At the PBE level, LiBaAs (space group P-6m2) shows an energy of formation of -0.97 eV/atom. At the r2SCAN level, Rb4ZnPAs (space group R3m) shows an energy of formation of -0.53 eV/atom. At the SevenNet-0 (machine-learned potential) level, Cd2HgSeTe2 (space group P3m1) shows an energy of formation of -0.41 eV/atom. At the PBEsol level, Pb2SbTaO6 (space group Amm2) shows an energy of formation of -1.74 eV/atom. At the optB88-vdW level, WSSe (space group R3m) (remark: doubtful: it includes the strain energy of another functional's geometry) shows an energy of formation of -0.75 eV/atom. According to PBEsol, wurtzite AlN has an energy of formation of -1.52 eV/atom. In the lab, it shows a formation enthalpy of -76.1 kcal/mol (298 K, dissociation pressure). According to PBEsol, SiC (space group P-6m2) has an energy of formation of 0.96 eV/atom. Experimentally, SiC (β, cubic, F-43m) has a formation enthalpy of -65.3 kJ/mol, or -0.338 eV/atom (298 K). At the PBEsol level, Hf2MoCN2 (space group P-3m1) (remark: doubtful: it includes the strain energy of another functional's geometry) shows an energy of formation of -1.12 eV/atom. According to SevenNet-l3i5 (machine-learned potential), SiCO4 (space group Cc) has an energy of formation of -1.80 eV/atom. According to PBE, MnPtIn (space group P63/mmc) has an energy of formation of -0.23 eV/atom. According to LDA, TiSn3Se8 (space group P-3m1) (remark: doubtful: it includes the strain energy of another functional's geometry) has an energy of formation of -0.50 eV/atom. According to SevenNet-l3i5 (machine-learned potential), Hf3ZrSe8 (space group Cmmm) has an energy of formation of -1.06 eV/atom. According to MACE-MPA-0 (machine-learned potential), Ta3Si (space group P42/n) has an energy of formation of -0.45 eV/atom. Experimentally, Ta3Si (P42/n) has a formation enthalpy of -154 kJ/mol, or -0.399 eV/atom (298 K). At the SevenNet-l3i5 (machine-learned potential) level, Zr2N2O (space group P21/m) (starting from the P-1 structure) shows an energy of formation of -1.99 eV/atom. According to PBE, ZrSnS2Se2 (space group P3m1) (remark: doubtful: it includes the strain energy of another functional's geometry) has an energy of formation of -0.89 eV/atom. At the LDA level, SnPb4Ge5 (space group I-4) (remark: doubtful: it includes the strain energy of another functional's geometry) shows an energy of formation of 0.22 eV/atom.